Formula & Symmetry & System & Method & Remark & Result \\
\hline
alpha′-gallium(III) sulfide & Cc & lead at the gallium position (site 2 of 2), on 1 of 12 sublattice sites & HLE17 & - & net spin moment of the cell 0.994 μB; largest spin moment on one atom 0.268 μB \\
BeTl$_{2}$GeTe$_{4}$ & I$\bar{4}$2m & (001) face, 6.5 Å thick film & HSE06 & - & surface energy 0.4 J/m² \\
MgTa$_{3}$Fe$_{8}$ & Cm & neutral iron vacancy defect (site 2 of 4), supercell of 36 atoms & N12 & - & density of states within about 0.4 eV of the Fermi level 1.045 states/eV per atom; spin polarisation near the Fermi level -8.20 %; net spin moment of the cell 32.62 μB; largest spin moment on one atom 1.682 μB \\
CsKOs$_{2}$F$_{12}$ & R$\bar{3}$m & - & r2SCAN & - & largest spin moment on one atom 2.283 μB; energy of mixing from CsOsF6 and KOsF6 in the R-3m structure 4.000 meV/atom \\
Ti$_{2}$CoZn & P4/mmm & (110) face, 8.5 Å thick film & SOGGA & - & density of states within about 0.2 eV of the Fermi level 1.036 states/eV per atom; spin polarisation near the Fermi level 19.93 %; largest spin moment on one atom 0.897 μB \\
Sr$_{3}$CaFe$_{4}$O$_{12}$ & Amm2 & - & r2SCAN & - & density of states within about 0.4 eV of the Fermi level 0.158 states/eV per atom; spin polarisation near the Fermi level 3.62 %; largest spin moment on one atom 3.261 μB \\
MoIr$_{2}$Co & I4/mmm & (100) face, 7.6 Å thick film & vdW-DF-cx & - & net magnetic moment 0.3 μB per atom \\
Ta$_{4}$AlGe & I422 & neutral tantalum-on-germanium antisite, supercell of 24 atoms & PBEsol & - & density of states within about 0.4 eV of the Fermi level 0.711 states/eV per atom \\
RuIn$_{2}$ & P4/mmm & neutral ruthenium vacancy defect, supercell of 24 atoms, under indium-rich conditions & PBEsol & - & formation energy 0.2 eV \\
Cs$_{2}$HfBr$_{4}$ClI & I4mm & - & LDA & doubtful: it includes the strain energy of another functional's geometry & formation energy -1.9 eV per atom \\
ZrCu$_{6}$Ga$_{6}$ & C2/m & - & HSE06 & - & density of states within about 0.4 eV of the Fermi level 0.204 states/eV per atom \\
Ta$_{2}$Nb$_{5}$Co$_{6}$ & R$\bar{3}$m & (10$\bar{1}$1) face, 8.4 Å thick film & PBEsol & - & computed band gap 0.0 eV \\